Computed values

Crystal  Case  Functional  Remark  Base-10 logarithm of the TiN(100)-to-SiO2 uptake rate ratio at 150 °C  Base-10 logarithm of the TiN(100)-to-SiO2 uptake rate ratio at 250 °C  Base-10 logarithm of the TiN(100)-to-SiO2 uptake rate ratio at 350 °C
uncovered TiN(100) compared with amorphous SiO2 having an OH density of 4.1 nm⁻²  initial uptake of RuO4 after the inhibitor butylphosphonic acid (100 Pa; a full layer wherever it stays), under 10 Pa of precursor  transition-state theory on r2SCAN+rVV10 (no better than guessing on published processes)  this method missed its lab check on sticking probabilities; first steps on ideal surfaces, not a film's selectivity; one patch of a glass that a learned potential made; the slab has a lower form; this approach missed its lab check on selectivity; uptake on TiN(100) is rough  -2.1  -1.9  -1.8